Calculated properties

Q: What does r²SCAN give for TiIr3Zn2 (Cmmm)?
A: The σ_abs/V for a small spherical nanoparticle in water at λ = 400–700 nm is 8.8 μm²/μm³ and the σ_abs/V for a small spherical nanoparticle in water at λ = 700–1350 nm is 4.9 μm²/μm³.

Task: estimate the r²SCAN result for Ti10BSb6 (P-31m).
Answer: σ_abs/V for a small spherical nanoparticle in water at λ = 400–700 nm 15 μm²/μm³ and σ_abs/V for a small spherical nanoparticle in water at λ = 700–1350 nm 5.6 μm²/μm³

Q: What does r²SCAN give for Y5RhS4 (I4/mmm)?
A: The σ_abs/V for a small spherical nanoparticle in water at λ = 400–700 nm is 33 μm²/μm³ and the σ_abs/V for a small spherical nanoparticle in water at λ = 700–1350 nm is 11 μm²/μm³.

Task: estimate the r²SCAN result for FeRh4CuIn2 (P4/mmm).
Answer: σ_abs/V for a small spherical nanoparticle in water at λ = 400–700 nm 14 μm²/μm³ and σ_abs/V for a small spherical nanoparticle in water at λ = 700–1350 nm 4.1 μm²/μm³

Task: estimate the r²SCAN result for La2Pt4Si3Sb (P-4m2).
Answer: σ_abs/V for a small spherical nanoparticle in water at λ = 400–700 nm 20 μm²/μm³ and σ_abs/V for a small spherical nanoparticle in water at λ = 700–1350 nm 7.7 μm²/μm³

Q: What does r²SCAN give for Mg4Pd3Zn (P4/mmm)?
A: The σ_abs/V for a small spherical nanoparticle in water at λ = 400–700 nm is 21 μm²/μm³ and the σ_abs/V for a small spherical nanoparticle in water at λ = 700–1350 nm is 2.5 μm²/μm³.

Q: What does r²SCAN give for TmAgSn (P-62m)?
A: The σ_abs/V for a small spherical nanoparticle in water at λ = 400–700 nm is 11 μm²/μm³ and the σ_abs/V for a small spherical nanoparticle in water at λ = 700–1350 nm is 3.9 μm²/μm³.

Q: What does r²SCAN give for Sr2Pd5Ag12 (R-3m)?
A: The σ_abs/V for a small spherical nanoparticle in water at λ = 400–700 nm is 27 μm²/μm³ and the σ_abs/V for a small spherical nanoparticle in water at λ = 700–1350 nm is 5.9 μm²/μm³.

Task: estimate the r²SCAN+rVV10 result for LaYAg2Bi4 (P4mm).
Answer: σ_abs/V for a small spherical nanoparticle in water at λ = 400–700 nm 13 μm²/μm³ and σ_abs/V for a small spherical nanoparticle in water at λ = 700–1350 nm 6.3 μm²/μm³

Q: What does r²SCAN give for Sr2CuZn4Si3 (P-4m2)?
A: The σ_abs/V for a small spherical nanoparticle in water at λ = 400–700 nm is 12 μm²/μm³ and the σ_abs/V for a small spherical nanoparticle in water at λ = 700–1350 nm is 8.2 μm²/μm³.

Q: What does r²SCAN give for Ta3NiB3 (Cmcm)?
A: The σ_abs/V for a small spherical nanoparticle in water at λ = 400–700 nm is 12 μm²/μm³ and the σ_abs/V for a small spherical nanoparticle in water at λ = 700–1350 nm is 5.4 μm²/μm³.

Q: What does r²SCAN give for Sr4SnSi3 (Pmm2)?
A: The σ_abs/V for a small spherical nanoparticle in water at λ = 400–700 nm is 10 μm²/μm³ and the σ_abs/V for a small spherical nanoparticle in water at λ = 700–1350 nm is 6.6 μm²/μm³.

Task: estimate the r²SCAN result for NiRhCu2 (P4mm).
Answer: σ_abs/V for a small spherical nanoparticle in water at λ = 400–700 nm 14 μm²/μm³ and σ_abs/V for a small spherical nanoparticle in water at λ = 700–1350 nm 2.8 μm²/μm³

Task: estimate the r²SCAN result for CaScAl (P6_3/mmc).
Answer: σ_abs/V for a small spherical nanoparticle in water at λ = 400–700 nm 24 μm²/μm³ and σ_abs/V for a small spherical nanoparticle in water at λ = 700–1350 nm 5.0 μm²/μm³

Q: What does r²SCAN+rVV10 give for La2YMgO (P4/mmm)?
A: The σ_abs/V for a small spherical nanoparticle in water at λ = 400–700 nm is 24 μm²/μm³ and the σ_abs/V for a small spherical nanoparticle in water at λ = 700–1350 nm is 6.1 μm²/μm³.

Task: estimate the r²SCAN result for ScRh4Al3 (P4/mmm).
Answer: σ_abs/V for a small spherical nanoparticle in water at λ = 400–700 nm 15 μm²/μm³ and σ_abs/V for a small spherical nanoparticle in water at λ = 700–1350 nm 6.0 μm²/μm³

Q: What does r²SCAN give for CuNi3Se6 (R3)?
A: The σ_abs/V for a small spherical nanoparticle in water at λ = 400–700 nm is 20 μm²/μm³ and the σ_abs/V for a small spherical nanoparticle in water at λ = 700–1350 nm is 4.8 μm²/μm³.

Task: estimate the r²SCAN result for Zr3Pd2Al7 (R-3m).
Answer: σ_abs/V for a small spherical nanoparticle in water at λ = 400–700 nm 12 μm²/μm³ and σ_abs/V for a small spherical nanoparticle in water at λ = 700–1350 nm 4.3 μm²/μm³

Q: What does r²SCAN give for Ti4ZnBi (Cmmm)?
A: The σ_abs/V for a small spherical nanoparticle in water at λ = 400–700 nm is 13 μm²/μm³ and the σ_abs/V for a small spherical nanoparticle in water at λ = 700–1350 nm is 4.6 μm²/μm³.

Q: What does r²SCAN give for Mg6IrPt2 (P-3m1)?
A: The σ_abs/V for a small spherical nanoparticle in water at λ = 400–700 nm is 20 μm²/μm³ and the σ_abs/V for a small spherical nanoparticle in water at λ = 700–1350 nm is 4.4 μm²/μm³.

Task: estimate the r²SCAN result for Mg2PdGa3 (Pmm2).
Answer: σ_abs/V for a small spherical nanoparticle in water at λ = 400–700 nm 12 μm²/μm³ and σ_abs/V for a small spherical nanoparticle in water at λ = 700–1350 nm 2.8 μm²/μm³

Q: What does r²SCAN give for Ca4RhAu (C2/c)?
A: The σ_abs/V for a small spherical nanoparticle in water at λ = 400–700 nm is 35 μm²/μm³ and the σ_abs/V for a small spherical nanoparticle in water at λ = 700–1350 nm is 6.5 μm²/μm³.

Task: estimate the r²SCAN+rVV10 result for La4Bi2SeS (Imma).
Answer: σ_abs/V for a small spherical nanoparticle in water at λ = 400–700 nm 12 μm²/μm³ and σ_abs/V for a small spherical nanoparticle in water at λ = 700–1350 nm 10 μm²/μm³

Task: estimate the r²SCAN result for Ag2ZrSn (P4/mmm).
Answer: σ_abs/V for a small spherical nanoparticle in water at λ = 400–700 nm 13 μm²/μm³ and σ_abs/V for a small spherical nanoparticle in water at λ = 700–1350 nm 7.6 μm²/μm³

Task: estimate the r²SCAN result for Y4RhAg3 (P4/mmm).
Answer: σ_abs/V for a small spherical nanoparticle in water at λ = 400–700 nm 31 μm²/μm³ and σ_abs/V for a small spherical nanoparticle in water at λ = 700–1350 nm 8.1 μm²/μm³

Q: What does r²SCAN+rVV10 give for AgAsSe (Pnma)?
A: The σ_abs/V for a small spherical nanoparticle in water at λ = 400–700 nm is 9.8 μm²/μm³ and the σ_abs/V for a small spherical nanoparticle in water at λ = 700–1350 nm is 3.3 μm²/μm³.

Q: What does r²SCAN give for CaCu3Si2 (C2/m)?
A: The σ_abs/V for a small spherical nanoparticle in water at λ = 400–700 nm is 25 μm²/μm³ and the σ_abs/V for a small spherical nanoparticle in water at λ = 700–1350 nm is 5.3 μm²/μm³.

Task: estimate the r²SCAN result for Pd2Pt3Au (C2/m).
Answer: σ_abs/V for a small spherical nanoparticle in water at λ = 400–700 nm 14 μm²/μm³ and σ_abs/V for a small spherical nanoparticle in water at λ = 700–1350 nm 2.4 μm²/μm³

Task: estimate the r²SCAN result for La3Ni2Ga7 (R-3m).
Answer: σ_abs/V for a small spherical nanoparticle in water at λ = 400–700 nm 14 μm²/μm³ and σ_abs/V for a small spherical nanoparticle in water at λ = 700–1350 nm 4.6 μm²/μm³

Q: What does r²SCAN give for Mn2FeAl3 (P4/mmm)?
A: The σ_abs/V for a small spherical nanoparticle in water at λ = 400–700 nm is 18 μm²/μm³ and the σ_abs/V for a small spherical nanoparticle in water at λ = 700–1350 nm is 5.0 μm²/μm³.

Task: estimate the r²SCAN result for FeNi5Pd2 (I4/mmm).
Answer: σ_abs/V for a small spherical nanoparticle in water at λ = 400–700 nm 14 μm²/μm³ and σ_abs/V for a small spherical nanoparticle in water at λ = 700–1350 nm 3.0 μm²/μm³

Q: What does r²SCAN give for Mg3Au7 (C2/m)?
A: The σ_abs/V for a small spherical nanoparticle in water at λ = 400–700 nm is 23 μm²/μm³ and the σ_abs/V for a small spherical nanoparticle in water at λ = 700–1350 nm is 2.0 μm²/μm³.